Crystal & Symmetry & Functional & Remark & Result \\
\hline
Rb6CaI8 & R-3 & r2SCAN+rVV10 shifted to the HSE06 gap & - & refractive index at long wavelengths 1.76; electronic permittivity 3.11; refractive index at 589 nm 1.80; birefringence at long wavelengths 0.003; birefringence at 589 nm 0.003; Abbe number 26 \\
Li$_{3}$AgH$_{4}$ & Pmn2$_{1}$, #31 & HSE06 & - & calculated least direct gap 3.73 eV; calculated band gap with spin-orbit coupling 3.55 eV \\
TlMn$_{3}$Se$_{5}$ & C2/m, #12 & r²SCAN & - & nearest neighbours (Mn–Se) 2.50 Å; nearest neighbours (Tl–Se) 3.33 Å \\
WMoNi$_{2}$P$_{4}$ & P$\bar{6}$m2, #187 & r²SCAN & - & states at Fermi level with spin-orbit coupling 0.25 per eV per atom \\
Sr$_{3}$Zn$_{4}$In$_{2}$ & C2/m, #12 & r²SCAN & - & reflectance (450 nm) 45 %; reflectance (550 nm) 58 %; reflectance (633 nm) 64 %; reflectance (650 nm) 64 % \\
C$_{11}$H$_{16}$BrClNOPt & P$\bar{1}$, #2 & r2SCAN+rVV10 & - & quadrupole coupling size (O) 9.94 MHz; highest NQR line (O) 2.81 MHz; field gradient Vzz (Br) 76.1 ×10²¹ V/m²; field gradient's asymmetry (Br) 0.12; quadrupole coupling size (Br) 568 MHz; highest NQR line (Br) 285 MHz \\
Y$_{2}$NiPtAl$_{4}$ & Amm2, #38 & r²SCAN & metallic, and in good metals electrons carry most of the heat & bulk over shear modulus 1.63; longitudinal sound speed 5.49 km/s; transverse sound speed 3.19 km/s; mean sound speed 3.54 km/s; Debye temperature 399 K; minimum lattice thermal conductivity 0.95 W/(m K) \\
LiTl$_{3}$Ce$_{2}$Se$_{6}$ & C2/m, #12 & r2SCAN+rVV10 & - & electrons per atom (filled shells, Se 4p) 4.5; band centre from the valence band top (filled shells, Se 4p) -1.82 eV \\
CaBiFe$_{2}$O$_{6}$ & I4mm, #107 & r2SCAN+U & - & formation energy -1.81 eV/atom \\
CsRb$_{2}$NpF$_{6}$ & C2/m, #12 & r²SCAN & - & formation energy -3.37 eV/atom \\
SrBiCuS3 & P21/m & r²SCAN & - & field gradient Vzz (Sr) 1.69 ×10²¹ V/m²; field gradient's asymmetry (Sr) 0.50; quadrupole coupling size (Sr) 12.4 MHz; highest NQR line (Sr) 2.03 MHz; field gradient Vzz (Bi) -11.6 ×10²¹ V/m²; field gradient's asymmetry (Bi) 0.24 \\
CuAu$_{4}$ZnAl$_{2}$ & R$\bar{3}$m, #166 & r²SCAN & - & permittivity at 633 nm (ε1) -11; permittivity at 633 nm (ε2) 20 \\
Ag$_{4}$ZrF$_{10}$ & I4/m, #87 & r²SCAN & - & bulk over shear modulus 5.36; longitudinal sound speed 4.29 km/s; transverse sound speed 1.66 km/s; mean sound speed 1.88 km/s; Debye temperature 236 K; minimum lattice thermal conductivity 0.75 W/(m K) \\
BaAu$_{2}$Al$_{3}$ & Cmcm, #63 & r²SCAN & - & interband ε2 (0.5 eV) 38; interband ε2 (0.75 eV) 22; interband ε2 (1 eV) 27; interband ε2 (1.25 eV) 33; interband ε2 (1.5 eV) 34; interband ε2 (2 eV) 28 \\
Sc$_{4}$Ni$_{2}$RhCu & R$\bar{3}$m, #166 & r²SCAN & - & formation energy -0.56 eV/atom \\
La4Co2Ag & Cmcm & r²SCAN & - & plasma frequency 2.15 eV; rms Fermi velocity 2.44 ×10⁵ m/s; resistivity times mean free path 28.2 ×10⁻¹⁶ Ω m²; lowest plasma frequency 1.52 eV; highest plasma frequency 2.74 eV; resistivity times mean free path along best axis 18.0 ×10⁻¹⁶ Ω m² \\
Mg$_{2}$Pt$_{4}$AlSi$_{3}$ & P$\bar{4}$m2, #115 & r²SCAN & - & states at the Fermi level 0.44 per eV per atom \\
HfTa2Nb & Immm & r²SCAN & - & states at Fermi level with spin-orbit coupling 1.40 per eV per atom; cohesive energy with spin-orbit coupling 6.79 eV/atom \\
orthorhombic CaVO3 & Pnma & r2SCAN+U shifted to the HSE06 gap & - & calculated onset above band gap 0.22 eV; onset of direct absorption at 10 per μm 2.54 eV; direct absorption at 589 nm 8.3 per μm; efficiency of an ideal solar cell 0.5 μm thick by direct absorption 20.9 % \\
Ti$_{4}$GaSiN$_{2}$ & P$\bar{6}$m2, #187 & r²SCAN & - & field gradient Vzz (N) 0.16 ×10²¹ V/m²; field gradient's asymmetry (N) 0.00; quadrupole coupling size (N) 0.081 MHz; highest NQR line (N) 0.061 MHz \\
CoIn$_{6}$Sn$_{2}$ & P$\bar{6}$2m, #189 & r²SCAN & - & plasma frequency 3.98 eV; rms Fermi velocity 6.32 ×10⁵ m/s; resistivity times mean free path 21.7 ×10⁻¹⁶ Ω m²; lowest plasma frequency 3.65 eV; highest plasma frequency 4.57 eV; resistivity times mean free path along best axis 17.8 ×10⁻¹⁶ Ω m² \\
CsCaTiCl$_{6}$ & C2, #5 & r2SCAN+U+rVV10 & - & volume 33.2 Å³/atom \\
Ni$_{3}$Si & I4/mmm, #139 & r²SCAN & - & mean Bader basin volume (Ni) 10.3 Å³; mean Bader basin volume (Si) 10.9 Å³ \\
Ca$_{2}$Mg$_{3}$Zn$_{4}$ & Cmce, #64 & r²SCAN & - & permittivity at 633 nm (ε1) -17; permittivity at 633 nm (ε2) 14 \\